First-principles data

monoclinic Ge2PtS6 in C2/m, monoclinic was studied in rVV10, where its mh* (harmonic average over directions) equals 0.504 m_e, its arithmetic mean of the Voigt and Reuss shear moduli equals 26.55 GPa, its Hill-averaged Young's modulus equals 66.22 GPa and its νH equals 0.247. trigonal TiSi5C6 in P3m1, trigonal was studied in mTASK, where its mh* (harmonic average over directions) equals 0.793 m_e.